{"formula": "orthorhombic WYN3", "sg": "Pmc2_1, #26", "case": "neutral interstitial N, 30-site supercell", "xc": "DFT (PBEsol)", "computed largest spacing between adjacent energy levels near the Fermi level [eV]": 0.383, "computed energy gap between occupied and unoccupied states [eV]": 0.383}
{"formula": "K2TeS3", "sg": "P21/c", "case": "Nb substituting for Te, 1 in 4", "xc": "DD-r2SCANH", "remark": "doubtful: the run may have ended in a false, metastable or unconverged electronic or spin state", "computed largest spacing between adjacent energy levels near the Fermi level [eV]": 1.509, "computed energy gap between occupied and unoccupied states [eV]": 0.000, "total spin moment per cell [μB]": 0.000, "maximum site-projected spin moment [μB]": 0.000}
{"formula": "tetragonal Ga5As4Sb", "sg": "I-4, #82", "case": "Zn substituting for Ga (next to 4 As), 1 out of 20", "xc": "HSE06 hybrid DFT", "computed largest spacing between adjacent energy levels near the Fermi level [eV]": 1.101, "computed energy gap between occupied and unoccupied states [eV]": 0.000}
{"formula": "cubic CoIrTiSi", "sg": "F-43m, #216", "xc": "HSE06 hybrid DFT", "remark": "not the ground state", "computed largest spacing between adjacent energy levels near the Fermi level [eV]": 1.009, "computed energy gap between occupied and unoccupied states [eV]": 1.009, "maximum site-projected spin moment [μB]": 1.805}
{"formula": "SbTeBr", "sg": "C2/m", "case": "neutral Te vacancy, 36-atom cell", "xc": "optB86b-vdW", "computed largest spacing between adjacent energy levels near the Fermi level [eV]": 0.888, "computed energy gap between occupied and unoccupied states [eV]": 0.888}
{"formula": "orthorhombic GaYMgS4", "sg": "Imma, #74", "xc": "LDA (VWN)", "computed largest spacing between adjacent energy levels near the Fermi level [eV]": 0.248, "computed energy gap between occupied and unoccupied states [eV]": 0.248}
{"formula": "tetragonal VGdO4", "sg": "I4_1/amd, #141", "xc": "B3LYP", "computed largest spacing between adjacent energy levels near the Fermi level [eV]": 4.765, "computed energy gap between occupied and unoccupied states [eV]": 4.765, "maximum site-projected spin moment [μB]": 6.942}
{"formula": "Ga3Al3As5Sb", "sg": "Pm", "xc": "mBEEF", "computed largest spacing between adjacent energy levels near the Fermi level [eV]": 0.754, "computed energy gap between occupied and unoccupied states [eV]": 0.754}
{"formula": "orthorhombic Sr3GeSe4", "sg": "Pmn2_1, #31", "case": "neutral O at an interstitial site, 32-site supercell", "xc": "HSE06 hybrid DFT", "computed largest spacing between adjacent energy levels near the Fermi level [eV]": 2.339, "computed energy gap between occupied and unoccupied states [eV]": 2.339}
{"formula": "Zn3S2Se", "sg": "I-4m2", "case": "neutral O interstitial, 30-atom cell", "xc": "r2SCAN+D3(BJ)-ATM", "computed largest spacing between adjacent energy levels near the Fermi level [eV]": 2.381, "computed energy gap between occupied and unoccupied states [eV]": 2.381}
{"formula": "monoclinic Al4Y4O11", "sg": "Pm, #6", "case": "La substituting for Y (site 1 of 4), 1 out of 8", "xc": "HISS", "computed largest spacing between adjacent energy levels near the Fermi level [eV]": 3.445, "computed energy gap between occupied and unoccupied states [eV]": 3.078}
{"formula": "rhombohedral ScO", "sg": "R-3m, #166", "case": "Ta substituting for Sc (6-fold site), x_Ta = 12.5%", "xc": "r2SCAN0+SOC", "remark": "doubtful", "computed largest spacing between adjacent energy levels near the Fermi level [eV]": 0.881, "computed energy gap between occupied and unoccupied states [eV]": 0.881}
{"formula": "gamma-Ni2SiO4", "xc": "LDA+U", "computed largest spacing between adjacent energy levels near the Fermi level [eV]": 2.599, "computed energy gap between occupied and unoccupied states [eV]": 2.599}
{"formula": "TlSe-type GaInTe2", "sg": "I4/mcm, #140", "case": "Ti substituting for Ga, 1 out of 8", "xc": "r2SCAN meta-GGA", "computed largest spacing between adjacent energy levels near the Fermi level [eV]": 0.218, "computed energy gap between occupied and unoccupied states [eV]": 0.000}
{"formula": "trigonal Pt2HfO6", "sg": "P-31m, #162", "case": "neutral O monovacancy, 27-site supercell", "xc": "OFR2", "computed largest spacing between adjacent energy levels near the Fermi level [eV]": 0.989, "computed energy gap between occupied and unoccupied states [eV]": 0.989}
{"formula": "monoclinic Ge7Si5", "sg": "Pm, #6", "case": "neutral antisite Si on the Ge sublattice (site 5 of 7), 24-site supercell", "xc": "GFN1-xTB (tight binding)", "computed largest spacing between adjacent energy levels near the Fermi level [eV]": 0.271, "computed energy gap between occupied and unoccupied states [eV]": 0.271}
{"formula": "orthorhombic Al3InP2Sb2", "sg": "Cmm2, #35", "xc": "HSE06 hybrid DFT", "computed largest spacing between adjacent energy levels near the Fermi level [eV]": 1.143, "computed energy gap between occupied and unoccupied states [eV]": 1.143}
{"formula": "rhombohedral IrZnF6", "sg": "R-3, #148", "xc": "r2SCANh", "computed largest spacing between adjacent energy levels near the Fermi level [eV]": 2.054, "computed energy gap between occupied and unoccupied states [eV]": 1.518, "maximum site-projected spin moment [μB]": 0.780}
{"formula": "rhombohedral Ti3Si4C7", "sg": "R3m, #160", "case": "Ge substituting for C (site 3 of 7), x_Ge = 3.57%", "xc": "HSE06 hybrid DFT", "computed largest spacing between adjacent energy levels near the Fermi level [eV]": 0.322, "computed energy gap between occupied and unoccupied states [eV]": 0.322}
{"formula": "FrCdCl3", "sg": "P63/mmc", "case": "S substituting for Cl, 1 in 18", "xc": "HSEsol", "computed largest spacing between adjacent energy levels near the Fermi level [eV]": 2.462, "computed energy gap between occupied and unoccupied states [eV]": 1.801, "total spin moment per cell [μB]": 1, "maximum site-projected spin moment [μB]": 0.529}
{"formula": "Ga3PAsSb", "sg": "Pmn21", "case": "Be substituting for Ga (next to 1 As, 2 P and 1 Sb), 1 in 12", "xc": "HSE06 hybrid DFT", "computed largest spacing between adjacent energy levels near the Fermi level [eV]": 0.645, "computed energy gap between occupied and unoccupied states [eV]": 0.000}
{"formula": "PbCa2Br6", "case": "sheet", "xc": "DFT-LDA", "computed largest spacing between adjacent energy levels near the Fermi level [eV]": 3.516, "computed energy gap between occupied and unoccupied states [eV]": 3.516}
{"formula": "orthorhombic Cd4SSe2Te", "sg": "Amm2, #38", "xc": "HSE06 hybrid DFT", "computed largest spacing between adjacent energy levels near the Fermi level [eV]": 1.046, "computed energy gap between occupied and unoccupied states [eV]": 1.046}
{"formula": "cubic In2Ge2O7", "sg": "Fd-3m, #227", "case": "P substituting for O (2-fold site), 1 out of 28", "xc": "optB88-vdW", "computed largest spacing between adjacent energy levels near the Fermi level [eV]": 0.291, "measured": "undoped In2Ge2O7 (C2/m): band gap 4.43 eV"}
{"formula": "trigonal Se", "sg": "P3_121, #152", "case": "substitutional Sb, 1 out of 27", "xc": "r2SCAN+D3(BJ)", "computed largest spacing between adjacent energy levels near the Fermi level [eV]": 0.386, "computed energy gap between occupied and unoccupied states [eV]": 0.000, "measured": "undoped Se (hexagonal (grey, metallic), P3121): band gap 1.79 eV (300 K)"}
{"formula": "kyanite (Al2SiO5)", "case": "Be substituting for Si (site 1 of 2), 1 out of 4", "xc": "HSE06 hybrid DFT", "computed largest spacing between adjacent energy levels near the Fermi level [eV]": 5.788, "computed energy gap between occupied and unoccupied states [eV]": 0.335, "total spin moment per cell [μB]": 2, "maximum site-projected spin moment [μB]": 0.647, "measured": "undoped Al2SiO5 (kyanite, P-1): band gap 9.4 eV (300 K, normal-incidence specular reflectance)"}
{"formula": "monoclinic SnGa2CdO6", "sg": "C2/c, #15", "case": "In substituting for Sn, 1 out of 4", "xc": "r2SCAN+D3(BJ)-ATM", "computed largest spacing between adjacent energy levels near the Fermi level [eV]": 2.029, "computed energy gap between occupied and unoccupied states [eV]": 0.000}
{"formula": "Ge2N2O", "sg": "Cmc21", "xc": "r2SCAN meta-GGA", "computed largest spacing between adjacent energy levels near the Fermi level [eV]": 3.392, "computed energy gap between occupied and unoccupied states [eV]": 3.392}
{"formula": "monoclinic Zn6S4SeTe", "sg": "Cm, #8", "case": "neutral S monovacancy (site 3 of 4), 36-site supercell", "xc": "B3LYP", "computed largest spacing between adjacent energy levels near the Fermi level [eV]": 2.183, "computed energy gap between occupied and unoccupied states [eV]": 2.183}
{"formula": "high-pressure clinoenstatite (MgSiO3)", "case": "Sb substituting for Si, x_Sb = 25%", "xc": "DD-RSH-CAM", "remark": "doubtful", "computed largest spacing between adjacent energy levels near the Fermi level [eV]": 3.482, "measured": "undoped MgSiO3 (enstatite, Pbca): band gap 8.8 eV (300 K, normal-incidence specular reflectance)"}
{"formula": "chalcopyrite CdSiAs2", "case": "W substituting for Cd, 1 out of 8", "xc": "DD-RSH-CAM", "remark": "doubtful", "computed largest spacing between adjacent energy levels near the Fermi level [eV]": 0.742, "measured": "undoped CdSiAs2 (chalcopyrite, I-42d): band gap 1.6 eV (298 K)"}
{"formula": "SnS2", "sg": "I41/amd", "case": "Ca substituting for Sn, 1 in 8", "xc": "AM05", "computed largest spacing between adjacent energy levels near the Fermi level [eV]": 0.904, "computed energy gap between occupied and unoccupied states [eV]": 0.000, "measured": "undoped SnS2 (berndtite, P-3m1): band gap 2.1 eV"}